Computed values

| formula | space group | case | method | remark | result |
|---|---|---|---|---|---|
| amorphous InGaZnO4 | - | O atom (neighbours Ga at 1.87 Å (which has 4 O), In at 2.07 Å (5 O), In at 2.13 Å (4 O); 3.26 Å from the defect) at an O vacancy (charge 0; the missing O was bonded to 2 In and 1 Ga; nearest metals In at 1.9 Å, In at 1.9 Å, Ga at 3.0 Å, In at 3.1 Å and Ga at 3.5 Å) | LAK ΔSCF on r²SCAN geometries | not checked against measurements; a learned potential made the glass | EB(O 1s) − ⟨EB(O 1s, defect-free film)⟩ -0.46 eV |
| monoclinic ZrO2 | P21/c | Ge on Zr's site, charge -2, atom: O with 1 Ge at 1.96 Å and 2 Zr at 2.03 to 2.13 Å, 2.0 Å from the defect | r²SCAN ΔSCF | such values missed their lab check | O 1s binding energy shift with respect to the corresponding site in the pristine bulk -0.47 eV; O 1s core-level binding energy shift relative to the average over O sites in the perfect crystal -0.69 eV; initial-state component of the oxygen 1s XPS chemical shift, referenced to the same crystallographic site in the defect-free host -0.37 eV; screening contribution to the O 1s binding-energy shift with respect to the corresponding site in the pristine crystal -0.10 eV |
| bare Cu(111) surface | - | O atom (in O2; bonded to O, and to 2 Cu of the surface) of reacted O3 (split into O2 (on Cu) and O (on Cu)), at a coverage of 1.14/nm² | RPBE ΔSCF on r²SCAN+rVV10 geometries | not checked against measurements; other products may be lower | core-level O 1s binding-energy shift (relative to O bonded to 2 O in gaseous O3, after adding the adsorbate-free surface's work function) -11.91 eV |
| bare Ru(0001) surface | - | O atom (bonded to C and Hf, and to Ru of the surface; one of 3 alike) of intact adsorbed Hf(OMe)4, at a coverage of 0.99/nm² | PBEsol ΔSCF on r²SCAN+rVV10 geometries | not checked against measurements | core-level O 1s binding-energy shift (relative to O bonded to C and Hf in gaseous Hf(OMe)4, after adding the adsorbate-free surface's work function) -0.57 eV |
| adsorbate-free CoSi2(111) cut to expose an intact Si-Co-Si sandwich layer | - | O atom (bonded to H and C; donating an H bond to O) of intact adsorbed hexafluoroacetylacetone (enol), at a coverage of 0.91/nm² | r²SCAN ΔSCF on r²SCAN+rVV10 geometries | not checked against measurements | core-level O 1s binding-energy shift (relative to O bonded to H and C in gaseous Hhfac, after adding the adsorbate-free surface's work function) -3.03 eV; initial-state part of the O 1s shift (relative to O bonded to H and C in gaseous Hhfac, after adding the adsorbate-free surface's work function) -0.86 eV; final-state (screening) part of the O 1s shift (relative to O bonded to H and C in gaseous Hhfac, after adding the adsorbate-free surface's work function) -2.17 eV |
| TiN(001)/a-HfO2/a-SiO2/TiN(001) with 1.7 nm⁻² of excess O | - | O atom (bonded to 1 Al at 1.86 Å and 2 Hf at 2.07 to 2.09 Å; bonded to the added Al; 1.9 Å into the amorphous HfO2 from the electrode's outer plane) at Al on Ti's site (in the electrode's outer plane against the amorphous HfO2) in a stack | LAK ΔSCF on r²SCAN geometries | atoms' shifts narrowly missed their lab check; one small model of the interface | O 1s binding energy shift with respect to the same atom without the defect 0.29 eV |
| non-crystalline HfO2 layer over a non-crystalline SiO2 underlayer | - | O atom (bonded to 3 Hf at 2.04 to 2.16 Å; 1.8 Å from the defect's centre; 3.4 Å into the amorphous HfO2 from the interface) at an O vacancy (charge +2; 2.7 Å into the amorphous HfO2 from the interface) in a stack | HSE06 ΔSCF | atoms' shifts narrowly missed their lab check; one small model of the interface; includes a wider rearrangement of the stack | O 1s binding energy shift with respect to the same atom without the defect 0.85 eV |
| SiO2 on the (0001) and (000-1) surfaces of 4H-SiC | - | O atom (bonded to 1 C at 1.45 Å and 1 Si at 1.69 Å with an angle of 118°; 4.1 Å from the defect's centre; 0.5 Å into the amorphous SiO2 from the interface at the C face (000-1) of 4H-SiC) at an O vacancy (charge +2; 1.7 Å into the amorphous SiO2 from the interface at the C face (000-1) of 4H-SiC) in a stack | HSE06 ΔSCF | atoms' shifts narrowly missed their lab check; one small model of the interface | EB − ⟨EB⟩ for O 1s (average taken inside the amorphous SiO2 without the defect) 0.41 eV |
| Al2O3 on GaN(0001) | - | O atom (bonded to 3 Al at 1.73 to 1.84 Å; 1.4 Å from the defect's centre; 3.6 Å into the amorphous Al2O3 from the interface at the Ga face (0001) of GaN) at an O vacancy (charge +2; 2.7 Å into the amorphous Al2O3 from the interface at the Ga face (0001) of GaN) in a stack | PBEsol ΔSCF on HSE06 geometries | atoms' shifts narrowly missed their lab check; one small model of the interface; the glass has partly ordered; includes a wider rearrangement of the stack; atoms move off their sites | EB − ⟨EB⟩ for O 1s (average taken inside the amorphous Al2O3 without the defect) 0.71 eV; initial-state O 1s CLS vs. the mean line of the defect-free a-Al2O3 interior 0.73 eV; total minus initial-state O 1s BE shift, both measured from the mean line inside the amorphous Al2O3 with the defect absent -0.02 eV |
| β-Si3N4 (0001) surface without adsorbates | - | O atom (bonded to O, and to N of the surface) of intact adsorbed O2, at a coverage of 0.67/nm² | HSE06 ΔSCF on r²SCAN+rVV10 geometries | not checked against measurements; the surface is metastable, as it has a lower form; at best metastable, as a reacted form is lower; less sure, as electrons probably drifted into a level that the hole pulls down | O 1s BE shift from O with 2 bonded H neighbors in H2O vapor -0.06 eV |
| SiO2 on (001) silicon (model 3) | - | O atom (bonded to 2 Si at 1.62 to 1.64 Å with an angle of 132°; 3.4 Å from the defect's centre; 1.6 Å into the Si from the interface) at a Si dangling bond (backed by three Si, a model of the Pb1 centre) (charge 0; spin moment 1 μB; 1.1 Å into the Si from the interface) in a stack | r²SCAN ΔSCF on HSE06 geometries | atoms' shifts narrowly missed their lab check; one small model of the interface; the mean of any spin-split line | O 1s binding energy shift with respect to the same atom without the defect -0.05 eV |
| Ge(111) with an overlayer of GeO2 | - | O atom (bonded to 2 Ge at 1.74 to 1.75 Å with an angle of 129°; 4.6 Å into the amorphous GeO2 from the interface) in a stack | PBEsol ΔSCF on HSE06 geometries | atoms' shifts narrowly missed their lab check; one small model of the interface | O 1s binding energy shift relative to the average inside the amorphous GeO2 -0.03 eV; initial-state shift ΔEB of the O 1s level relative to its mean in the interior of the amorphous GeO2 0.05 eV; final-state contribution to the O 1s core-level shift relative to the mean line inside the amorphous GeO2 -0.08 eV |
| amorphous indium gallium zinc oxide with an atomic ratio of In:Ga:Zn = 2:2:1 | - | O atom (of a hydroxyl; neighbours Ga at 2.08 Å (which has 5 O), In at 2.23 Å (6 O), In at 2.33 Å (5 O); H at 0.973 Å; 0.97 Å from the defect) at interstitial H (charge +1; as a hydroxyl; nearest metals Ga at 2.5 Å, In at 2.7 Å, Ga at 2.8 Å, Zn at 2.8 Å and In at 2.9 Å) | HSE06 ΔSCF on r²SCAN geometries | a learned potential made the glass; without the cell's charged background, about 0.2 eV higher per unit of positive charge | EB(O 1s) − ⟨EB(O 1s, defect-free film)⟩ 1.59 eV |
| α-Al2O3 | - | oxygen divacancy, charge +2, atom: O with 4 Al at 1.89 to 1.94 Å, 2.4 Å from the defect | r²SCAN ΔSCF | such values missed their lab check | O 1s XPS chemical shift relative to the defect-free host 0.92 eV; O 1s initial-state CLS vs. defect-free bulk 1.14 eV; final-state contribution to the O 1s core-level shift relative to the perfect crystal -0.22 eV |
| amorphous SiO2 with 4.1 Si-CH3 per nm² | - | O atom (in C5H10O2; bonded to C, and to Si of the surface) of reacted tBuCOOH (turned into C6H13O2 (with CH3 from the slab, on Si)), coverage 0.69 per nm² | PBEsol ΔSCF on r²SCAN+rVV10 geometries | not checked against measurements; one small patch, and a learned potential made the glass; other products may be lower | core-level O 1s binding-energy shift (relative to O bonded to C in gaseous tBuCOOH) -1.07 eV |
| Ir(111) surface with a 1/4 ML (2×2) oxygen overlayer in fcc hollow sites | - | O atom (in CO; bonded to C) of reacted COS (split into CO (on Ir) and S (on Ir)), at a coverage of 0.98/nm² | r²SCAN ΔSCF on r²SCAN+rVV10 geometries | not checked against measurements; other products may be lower | O 1s XPS chemical shift referenced to O bonded to C in the free COS molecule after addition of the adsorbate-free surface's work function -2.55 eV; O 1s initial-state shift vs. C-bound O in COS(g), adsorbate-free surface work function added 0.50 eV; final-state contribution to the O 1s core-level shift relative to O bonded to C in gas-phase COS, with the work function of the adsorbate-free surface added -3.05 eV |
| hydroxylated monoclinic HfO2(-111) surface (2.3 terminal OH/nm², 2.3 bridging OH/nm²) | - | O atom (bonded to C, and to Hf of the surface) of intact adsorbed acetic acid, at a coverage of 0.76/nm² | HSE06 ΔSCF on r²SCAN+rVV10 geometries | not checked against measurements; at best metastable, as a reacted form is lower | O 1s binding energy shift relative to O bonded to C in gas-phase AcOH -0.78 eV |
| amorphous indium gallium zinc oxide with an atomic ratio of In:Ga:Zn = 5:1:6 | - | O atom (neighbours Zn at 1.92 Å (which has 4 O), Zn at 1.99 Å (3 O), Zn at 2.09 Å (4 O); H at 2.29 Å; 1.69 Å from the defect) at an O vacancy holding one H (charge -1; as H on metal; the missing O was bonded to 1 In, 1 Ga and 2 Zn; nearest metals Zn at 1.9 Å, Ga at 1.9 Å, In at 2.2 Å, Zn at 2.3 Å and Zn at 3.4 Å) | r²SCAN ΔSCF | not checked against measurements; a learned potential made the glass; it may ionize in a larger cell; metals trap two of the electrons, and in HSE06 such forms are almost never as stable as charge +1; without the cell's charged background, about 0.2 eV higher per unit of positive charge | EB(O 1s) − ⟨EB(O 1s, defect-free film)⟩ -1.34 eV |
| amorphous In-Zn oxide (In:Zn = 1:1) | - | O atom (neighbours Zn at 1.92 Å (which has 4 O), In at 2.18 Å (6 O), In at 2.23 Å (5 O), In at 2.38 Å (3 O); 3.76 Å from the defect) at an O vacancy (charge 0; the missing O was bonded to 2 In and 1 Zn; nearest metals In at 1.7 Å, Zn at 2.0 Å, In at 2.2 Å, In at 3.1 Å and Zn at 3.8 Å) | r²SCAN ΔSCF | not checked against measurements; a learned potential made the glass | EB(O 1s) − ⟨EB(O 1s, defect-free film)⟩ 0.06 eV |
| pristine (010) facet of Pnma NiSi (smallest lattice constant b) | - | O atom (bonded to N, and to Si of the surface) of intact adsorbed N2O, at a coverage of 0.89/nm² | PBEsol ΔSCF on r²SCAN+rVV10 geometries | not checked against measurements; the thin slab distorts; the surface is metastable, as it has a lower form; at best metastable, as a reacted form is lower; a bond of the surface opens | O 1s XPS chemical shift referenced to O bonded to N in the free N2O molecule after addition of the adsorbate-free surface's work function -5.85 eV |
| amorphous indium gallium zinc oxide with an atomic ratio of In:Ga:Zn = 1:1:4 | - | hydroxyl's O at an O vacancy holding two H (charge +2) | HSE06 ΔSCF on r²SCAN geometries | a learned potential made the glass; without the cell's charged background, about 0.2 eV higher per unit of positive charge | O 1s ⟨ΔEb⟩ over 4 sites (zero at the mean O binding energy of the film without defects) 1.46 eV; lowest O 1s core-level shift among 4 sites, relative to the mean O 1s binding energy of the defect-free film 0.86 eV; O 1s core-level binding energy shift relative to the O average in the defect-free film (maximum over 4 sites) 1.79 eV |
| amorphous In-Ga-Zn oxide (In:Ga:Zn = 10:1:1) | - | O atom (neighbours In at 2.08 Å (which has 5 O), In at 2.17 Å (5 O), In at 2.31 Å (6 O), In at 2.42 Å (6 O); 2.47 Å from the defect) at an O vacancy (charge +2; the missing O was bonded to 4 In; nearest metals In at 2.3 Å, In at 2.4 Å, In at 2.4 Å, In at 2.8 Å and In at 3.4 Å) | HSE06 ΔSCF on r²SCAN geometries | not checked against measurements; a learned potential made the glass; without the cell's charged background, about 0.2 eV higher per unit of positive charge | EB(O 1s) − ⟨EB(O 1s, defect-free film)⟩ -0.06 eV |
| In0.5Ga0.5As(110)–Al2O3 interface structure | - | O atom (bonded to 2 Al at 1.76 to 1.89 Å and 1 Ga at 2.05 Å; 1.0 Å into the amorphous Al2O3 from the interface) in a stack | HSE06 ΔSCF | atoms' shifts narrowly missed their lab check; one small model of the interface; the alloy is an ordered stand-in | O 1s binding energy shift relative to the average inside the amorphous Al2O3 -1.40 eV |
| amorphous indium gallium zinc oxide with an atomic ratio of In:Ga:Zn = 3:2:1 | - | O atom (of a hydroxyl; neighbours Ga at 1.91 Å (which has 5 O), In at 2.24 Å (6 O); H at 0.967 Å; 0.97 Å from the defect) at an O vacancy holding two H (charge +2; as one H on metal and a hydroxyl; the missing O was bonded to 2 In and 1 Zn; nearest metals In at 1.9 Å, Zn at 2.3 Å, In at 2.6 Å, Ga at 2.9 Å and Ga at 3.3 Å) | r²SCAN ΔSCF | a learned potential made the glass; without the cell's charged background, about 0.2 eV higher per unit of positive charge | EB(O 1s) − ⟨EB(O 1s, defect-free film)⟩ 1.97 eV |